Calculated properties

- the reaction Ti(N(CH3)2)3(Cp)* → Ti(N(CH3)2)2(Cp)* + N(CH3)2* on Al-terminated γ-TiAl(110): harmonic transition-state theory on optB88-vdW//rev-vdW-DF2 (remark: the same calculation in rev-vdW-DF2 missed its lab check on barriers) log10 kf(200 °C) in s⁻¹ 3.9, log10 kf(300 °C) in s⁻¹ 5.2, log10 kf(400 °C) in s⁻¹ 6.1, log10 of the backward rate constant in site⁻¹ s⁻¹ at 300 °C and unit coverages -6.5, reactive sticking coefficient at 300 °C (log10) -5.4
- SiClCH3* dissociation to SiCH3* + Cl* at the (0001) surface of cobalt: harmonic transition-state theory on r2SCAN+rVV10//rev-vdW-DF2 (remark: the same calculation in rev-vdW-DF2 missed its lab check on barriers) log10 kf(200 °C) in s⁻¹ 11.5, log10 kf(300 °C) in s⁻¹ 11.6, log10 kf(400 °C) in s⁻¹ 11.7, log10 of the backward rate constant in site⁻¹ s⁻¹ at 300 °C and unit coverages 7.0
- the reaction B2* → 2 B* on Si-terminated TaSi2(10-12): harmonic transition-state theory on RPBE//rev-vdW-DF2 (remark: the surface itself rearranges; a lower path, on which other bonds change too, may exist) log10 kf(200 °C) in s⁻¹ 3.0, log10 kf(300 °C) in s⁻¹ 4.8, log10 kf(400 °C) in s⁻¹ 6.0, log10 of the backward rate constant in site⁻¹ s⁻¹ at 300 °C and unit coverages 1.5
- the reaction cyclo[CH2CHCHCHCHCH]* → C6H6* + H* on Rh(111) precovered with 7.9 CO per nm², 1.01 nm² cell: harmonic transition-state theory on r2SCAN+rVV10//rev-vdW-DF2 (remark: the same calculation in rev-vdW-DF2 missed its lab check on clean surfaces' barriers; the slab's lower magnetic state isn't used) log10 kf(200 °C) in s⁻¹ 10.6, log10 kf(300 °C) in s⁻¹ 11.1, log10 kf(400 °C) in s⁻¹ 11.4, log10 of the backward rate constant in site⁻¹ s⁻¹ at 300 °C and unit coverages 3.6
- AlI2* → AlI* + I* on Al/Ni-terminated NiAl(110): harmonic transition-state theory on RPBE//rev-vdW-DF2 log10 kf(200 °C) in s⁻¹ 11.0, log10 kf(300 °C) in s⁻¹ 11.2, log10 kf(400 °C) in s⁻¹ 11.3, log10 of the backward rate constant in site⁻¹ s⁻¹ at 300 °C and unit coverages 10.7
- surface reaction cyclo[C(C(CH2)(CH3))CHCHC(CH3)(O)CHCH](a) → cyclo[C(C(CH)(CH3))CHCHC(CH3)(O)CHCH](a) + H(a) on the Ru(10-11) facet: harmonic transition-state theory on r2SCAN+rVV10//rev-vdW-DF2 (remark: the same calculation in rev-vdW-DF2 missed its lab check on barriers) log10 kf(200 °C) in s⁻¹ 7.8, log10 kf(300 °C) in s⁻¹ 8.7, log10 kf(400 °C) in s⁻¹ 9.3, log10 of the backward rate constant in site⁻¹ s⁻¹ at 300 °C and unit coverages 5.0
- CH2C* dissociation to CHC* + H* at the (321) surface of molybdenum: harmonic transition-state theory on r2SCAN+rVV10//rev-vdW-DF2 (remark: the same calculation in rev-vdW-DF2 missed its lab check on barriers) log10 kf(200 °C) in s⁻¹ 9.2, log10 kf(300 °C) in s⁻¹ 9.9, log10 kf(400 °C) in s⁻¹ 10.4, log10 of the backward rate constant in site⁻¹ s⁻¹ at 300 °C and unit coverages 1.8
- SiI4(a) → SiI3(a) + I(a) on the Si-terminated (112) face of the tetragonal polymorph of MoSi2: harmonic transition-state theory on r2SCAN+rVV10//rev-vdW-DF2 (remark: the same calculation in rev-vdW-DF2 missed its lab check on barriers; an adsorbate has partly split; the saddle is mainly another motion than the bond's breaking) log10 kf(200 °C) in s⁻¹ 4.1, log10 kf(300 °C) in s⁻¹ 5.5, log10 kf(400 °C) in s⁻¹ 6.5
- decomposition SiH2Cl2* → SiH2Cl* + Cl* over Si-terminated IrSi(011), indexed with b < a < c: harmonic transition-state theory on r2SCAN+rVV10//rev-vdW-DF2 (remark: the same calculation in rev-vdW-DF2 missed its lab check on barriers; no saddle was found on the path; further bonds break past the saddle) log10 kf(200 °C) in s⁻¹ 12.9, log10 kf(300 °C) in s⁻¹ 13.0, log10 kf(400 °C) in s⁻¹ 13.1, log10 of the backward rate constant in site⁻¹ s⁻¹ at 300 °C and unit coverages -4.1, reactive sticking coefficient at 300 °C (log10) 0.0
- migration of one CH3CH(CH2)CH3 group from surface-bound Al(CH3CH(CH2)CH3)3Cl to surface-bound RuCl3 to produce Al(CH3CH(CH2)CH3)2Cl* and Ru(CH3CH(CH2)CH3)Cl3* on the Al-terminated RuAl(100) slab: harmonic transition-state theory on optB88-vdW//rev-vdW-DF2 (remark: the same calculation in rev-vdW-DF2 missed its lab check on barriers; a bond is so stretched that an adsorbate may be little more than its pieces; the barrier may be far too high, as the path may not begin at the reactant's lowest pose; only an estimate, as no saddle converged) log10 of the forward rate constant in s⁻¹ at 200 °C, per site at unit coverages 1.6, log10 of the forward rate constant in s⁻¹ at 300 °C, per site at unit coverages 3.3, log10 of the forward rate constant in s⁻¹ at 400 °C, per site at unit coverages 4.6
- reaction Rh(CH3C(O)CC(CH3)O)(acac)2* → Rh(acac)2* + CH3C(O)CC(CH3)O* on Al/Rh-terminated RhAl(110), acac: acetylacetonate: harmonic transition-state theory on r2SCAN+rVV10//rev-vdW-DF2 (remark: the same calculation in rev-vdW-DF2 missed its lab check on barriers; the surface itself rearranges; close to its periodic image, so may depend on the cell's size; the barrier may be too low, as DFT didn't follow the whole path; the barrier may be far too high, as the path may not begin at the reactant's lowest pose; the saddle is mainly another motion than the bond's breaking) log10 kf(200 °C) in s⁻¹ 4.0, log10 kf(300 °C) in s⁻¹ 6.3, log10 kf(400 °C) in s⁻¹ 7.9
- splitting of the cyclic adsorbate CH2CH2CHCHCH into adsorbed CpH and one hydrogen adatom on the aluminum-terminated (110) facet of Al3Ta: harmonic transition-state theory on rev-vdW-DF2 (remark: this method missed its lab check on barriers) log10 kf(200 °C) in s⁻¹ 1.9, log10 kf(300 °C) in s⁻¹ 3.9, log10 kf(400 °C) in s⁻¹ 5.3, log10 of the backward rate constant in site⁻¹ s⁻¹ at 300 °C and unit coverages 9.8
- decomposition of adsorbed SiCl2N(CH3)2 to adsorbed N(CH3)2 and adsorbed SiCl2 on Ni/Si-terminated NiSi(111): harmonic transition-state theory on RPBE//rev-vdW-DF2 log10 kf(200 °C) in s⁻¹ 6.5, log10 kf(300 °C) in s⁻¹ 7.8, log10 kf(400 °C) in s⁻¹ 8.7, log10 of the backward rate constant in site⁻¹ s⁻¹ at 300 °C and unit coverages 3.5
- decomposition SiHCH3* → SiCH3* + H* over Si-terminated PtSi(011), indexed with b < a < c: harmonic transition-state theory on r2SCAN+rVV10//rev-vdW-DF2 (remark: the same calculation in rev-vdW-DF2 missed its lab check on barriers) log10 kf(200 °C) in s⁻¹ 8.3, log10 kf(300 °C) in s⁻¹ 9.1, log10 kf(400 °C) in s⁻¹ 9.6, log10 of the backward rate constant in site⁻¹ s⁻¹ at 300 °C and unit coverages 4.7
- surface reaction CH2C(CH)O_ads → CH2CO_ads + CH_ads over Ir(111): harmonic transition-state theory on RPBE//rev-vdW-DF2 log10 kf(200 °C) in s⁻¹ 8.0, log10 kf(300 °C) in s⁻¹ 8.9, log10 kf(400 °C) in s⁻¹ 9.5, log10 of the backward rate constant in site⁻¹ s⁻¹ at 300 °C and unit coverages 4.6
- the reaction SiN(C(CH3)(NCH(CH3)2))(CH(CH3)2)* → iPr-amd* + Si* on Si-terminated CoSi2(111), iPr-amd: N,N'-diisopropylacetamidinate: harmonic transition-state theory on optB88-vdW//rev-vdW-DF2 (remark: the same calculation in rev-vdW-DF2 missed its lab check on barriers; a much lower path may exist) log10 kf(200 °C) in s⁻¹ -2.2, log10 kf(300 °C) in s⁻¹ 0.5, log10 kf(400 °C) in s⁻¹ 2.3, log10 of the backward rate constant in site⁻¹ s⁻¹ at 300 °C and unit coverages 5.2